[r2SCAN meta-GGA] amorphous mixed oxide of indium, gallium and zinc in the atomic proportions 2:1:2, In atom (bonded to 6 O; 3.49 Å from the defect) at an O vacancy holding one H (charge -1; as H on metal; the missing O was bonded to 1 In, 1 Ga and 2 Zn; nearest metals Ga at 1.5 Å, In at 1.9 Å, Zn at 2.2 Å, In at 3.0 Å and In at 3.6 Å) (remark: such values missed their lab check, which had only other elements; a learned potential made the glass; metals trap two of the electrons, and in HSE06 such forms are almost never as stable as charge +1): indium-115 quadrupolar coupling C_Q = 244 MHz, ηQ = 0.68
[HSE06-D3(BJ)//r2SCAN+rVV10 with a ωB97M-V cluster correction] silicon (111) surface with one Si–H bond per top-layer atom, reaction Si-H* + ZrCl4 → Si-ZrCl3* + HCl (ligand exchange on a hydrogen-ended surface), lateral cell size 1.15 nm² (remark: not checked against measurements): activation energy from the adsorbed state = 2.13 eV, transition state energy ETS referenced to the non-interacting reactants = 1.60 eV, E(TS) − E(adsorbed products) = 0.49 eV, maximum rise in energy from any state to a later one on the full reaction and desorption profile = 2.13 eV
[r2SCAN meta-GGA] HfN (space group Fm-3m, No. 225), Al_{N}, chemical potentials bounded by the elemental phases or spontaneous vacancy formation, competing compounds not considered (remark: not checked against measurements): defect formation energy of dissolved Al, Hf-rich chemical potentials, bulk Al reference = 5.17 eV, defect formation energy of dissolved Al, N-rich chemical potentials, bulk Al reference = 6.06 eV
[DD-PBE0] interstitial H in amorphous Ga-Zn oxide (Ga:Zn = 1:1), 162-atom sample no. 3, Fermi level at the conduction band minimum, against ½H2 (remark: a learned potential made the glass; not checked against measurements; includes a lasting rearrangement of the glass): E_form at the most stable site (OH beside 2 trapped e⁻, q = -1) = -0.78 eV
[r2SCAN+rVV10] polar orthorhombic (Pca2_1) HfO2, Mo on 12.5% of cation sites, compensating cation vacancies on 6.25% of cation sites, zero pressure, one Hf26Mo4O64 SQS (remark: not checked against measurements; uncertain, as one strain is very soft): bulk modulus (Voigt–Reuss–Hill average) = 145 GPa, GH = 82 GPa
[HSE06 ΔSCF on r2SCAN geometries] amorphous mixed oxide of indium, gallium and zinc in the atomic proportions 1:1:2, O atom (of a hydroxyl; neighbours Zn at 2.09 Å (which has 4 O), In at 2.32 Å (5 O); H at 0.975 Å; 0.98 Å from the defect) at an O vacancy holding two H (charge +2; as one H on metal and a hydroxyl; the missing O was bonded to 3 In and 1 Zn; nearest metals Zn at 1.9 Å, In at 2.0 Å, In at 2.3 Å, In at 2.9 Å and Zn at 3.7 Å) (remark: a learned potential made the glass; without the cell's charged background, about 0.2 eV higher per unit of positive charge): oxygen 1s core-level binding energy minus its mean value in the film without defects = 1.30 eV
[r2SCAN+rVV10//rev-vdW-DF2] reaction Mo(C6H6)* + O* → Mo(cyclo[CCHCHCHCHCH])* + OH* on Mo(110) (remark: the same calculation in rev-vdW-DF2 missed its lab check): transition-state energy relative to the separately adsorbed reactants = 1.55 eV
[r2SCAN on r2SCAN+rVV10 geometries] TaN(100) (cubic, clean, distorted), intact adsorbed NH2, surface concentration Γ = 0.65 nm⁻² (remark: the thin slab distorts; the surface is metastable, as it has a lower form): work function of the adsorbate-covered surface = 3.15 eV